Computed values

Formula & Space group & Case & Functional & Work function Φ [eV] \\
\hline
orthorhombic BaMg$_{10}$Ag$_{2}$(012) slab & No. 69 & - & r²SCAN & 3.47 \\
tetragonal NbIr$_{2}$(114) slab & No. 141 & - & r²SCAN & 4.73 \\
A15 Ta$_{3}$Sn(111) slab & - & - & r²SCAN & 4.10 \\
tetragonal Fe$_{4}$AlSi$_{3}$(113) slab & No. 123 & non-spin-polarized & r²SCAN & 4.56 \\
orthorhombic Zr$_{3}$HgO(021) slab & No. 63 & - & r2SCAN+rVV10 & 4.18 \\
orthorhombic ScGe$_{2}$(111) slab & No. 63 & - & LDA & 4.30 \\
La2Rh2Sn & C2/c & (11-1) surface & r²SCAN & 3.21 \\
tetragonal PdSe(100) slab & No. 84 & - & r²SCAN & 5.31 \\
rhombohedral RhTi$_{3}$S$_{6}$(11-20) slab & No. 148 & - & r²SCAN & 5.42 \\
monoclinic NbPd$_{7}$(22-1) slab & No. 12 & - & r²SCAN & 4.89 \\
tetragonal Pr$_{5}$As$_{4}$S(100) slab & No. 87 & - & r²SCAN & 3.29 \\
Ni2Rh & Immm & (110) surface & r²SCAN & 4.94 \\
orthorhombic NdNiSi$_{2}$(111) slab & No. 63 & non-spin-polarized & r²SCAN & 4.00 \\
Mo7Tc & P4/mmm & (111) surface & r²SCAN & 4.10 \\
tetragonal La$_{4}$Cu$_{3}$Sb$_{8}$(101) slab & No. 121 & - & r²SCAN & 3.70 \\
tetragonal KPb$_{4}$S$_{5}$(310) slab & No. 87 & - & r2SCAN+rVV10 & 4.68 \\
tetragonal ScMo$_{2}$O$_{6}$(211) slab & No. 136 & - & r²SCAN & 4.61 \\
tetragonal Mo5Si3 & I4/mcm & (210) surface & r²SCAN & 4.51 \\
monoclinic Ba$_{3}$Cu$_{4}$As$_{4}$(10-1) slab & No. 12 & - & r²SCAN & 2.34 \\
orthorhombic La$_{2}$Cu$_{4}$Zn$_{5}$(133) slab & No. 69 & - & r²SCAN & 3.48 \\
rhombohedral Y$_{3}$ZrN$_{4}$(01-18) slab & No. 166 & - & r²SCAN & 1.87 \\
orthorhombic Ta$_{5}$V(151) slab & No. 65 & - & r²SCAN & 4.27 \\
MgZr5In3 & P63/mcm & (0001) surface & r²SCAN & 3.42 \\
tetragonal ZrMo$_{2}$Al$_{4}$(101) slab & No. 139 & - & r²SCAN & 4.57 \\